Q: What does HSE06 on r²SCAN geometries give for an In atom (bonded to 5 O at 2.03 to 2.32 Å) in amorphous InGaZnO4 of low density (4.75 g/cm³) (defect-free, quenched sample 4) (remark: such values missed their lab check, which had only other elements; a learned potential made the glass)?
A: The quadrupole coupling C_Q of ¹¹⁵In is 300 MHz.